## bare cubic TaN(100), recoil ejection of Ta from the surface, kick along the outward normal to the Ta atom, which has 5 Ta-N bonds to the surface and lies 0.35 Å below the highest atom, 0.77 nm² cell at 0 K, one trajectory after a recoil of 9.477 eV
r2SCAN molecular dynamics results
kinetic energy of the Ta along the normal (at 204.48 fs): 0.67 eV
kinetic energy of the Ta along the normal (at 269.04 fs): 0.46 eV